DFT-r2SCAN predicts that orthorhombic InGa$_{3}$N$_{4}$ [Pmm2] has a shear modulus (Hill average) of 92.57 GPa, a Young's modulus (Hill average) of 237.0 GPa, a Poisson's ratio (Hill average) of 0.280, a Vickers hardness (empirical estimate) of 13.98 GPa and a longitudinal speed of sound in a polycrystal of 6.899 km/s.